DFT results

When the reaction Si-N + H2O → Si-OH + H-N of one molecule with one Si-N bond in Hf₂Si₂O₅N₂ (amorphous) (at one 1.69 Å bond picked as typical, with the attacked Si bonded to 3 O and 1 N, and the leaving N to 2 Si and 1 Hf at angles of 121° and 139° to the bond, in the product) is calculated with r²SCAN+rVV10 (remark: a learned potential made the glass; other bonds change too; the attacked bond doesn't fully break), the Bader atomic charge Q of the attacked silicon centre is 3.22 e, the AIM charge on the departing nitrogen atom is -1.91 e, the Bader charge of the oxygen from the molecule is -1.42 e and the net Bader charge on the transferring H is 0.45 e.
When a vacancy of O next to interstitial H in HfSiO4 in I41/amd (in its lowest form at each charge) is calculated with DFT-HSE06 (remark: not checked against measurements), the change in defect formation energy at -1.5% volumetric strain under hydrostatic deformation, charge state -1, Fermi level at the VBM is -40 meV, the change in defect formation energy at +1.5% volumetric strain under hydrostatic deformation, charge state -1, Fermi level at the VBM is 19 meV, the strain-induced shift in formation energy under -2% in-plane biaxial strain on (001), q = -1, EF = E_VBM is -246 meV, the strain-induced shift in formation energy under +2% in-plane biaxial strain on (001), q = -1, EF = E_VBM is 85 meV, the formation energy at -1% strain under [100] uniaxial stress relative to the unstrained crystal, charge state -1, energetically most favourable orientation, Fermi level at the valence band maximum is -104 meV and the formation energy at +1% strain under [100] uniaxial stress relative to the unstrained crystal, charge state -1, energetically most favourable orientation, Fermi level at the valence band maximum is -22 meV.